Crystal & Symmetry & Case & Method & Remark & Result \\
\hline
amorphous indium gallium oxide with an atomic In:Ga ratio of 2:1 & - & O atom (of a hydroxyl; neighbours In at 2.10 Å (which has 6 O), In at 2.12 Å (6 O); H at 0.982 Å; 0.98 Å from the defect) at interstitial H (charge +1; as a hydroxyl; nearest metals In at 2.5 Å, In at 2.5 Å, In at 2.6 Å, In at 2.9 Å and Ga at 3.0 Å), smeared by 1 eV, energy axis anchored to the peak position measured for ZnO & r2SCAN with half a core hole & not checked against measurements; a learned potential made the glass & O K-edge absorption cross section at the 1st of 4 peaks 0.65 Mb; O K-edge XAS peak cross-section (peak 2 of 4) 1.35 Mb; maximum cross-section of the 3rd of 4 peaks in the O K-edge absorption spectrum 1.10 Mb; σ$_{abs}$ at the 4th of 4 O K-edge maxima 0.45 Mb \\
Pt & Fm-3m & step along [011] on the (100) surface, unreconstructed, one layer high, from the vicinal (3 -1 1) surface with terraces 4.2 Å wide & r2SCAN+rVV10 on rescaled PBEsol geometries & this method missed its lab check & formation energy per step-edge period 139 meV; step line energy 49.9 meV/Å \\